Computed values

Task: estimate the r2SCAN result for an In atom (with a share of the trapped electrons; neighbours O at 2.13, 2.26, 2.32, 2.33 and 2.60 Å; nearest metal In at 2.93 Å; 2.01 Å from the defect) at an O vacancy holding one H (charge -1; as H on metal; the missing O was bonded to 2 In, 1 Ga and 1 Zn; nearest metals In at 1.6 Å, In at 2.0 Å, Zn at 2.2 Å, Ga at 3.3 Å and Ga at 3.4 Å) in InGaZnO4 in the amorphous phase (remark: a learned potential made the glass; metals trap two of the electrons, and in HSE06 such forms are almost never as stable as charge +1).
Answer: gain of s electrons in the atom's sphere (relative to the same atom without the defect) 0.14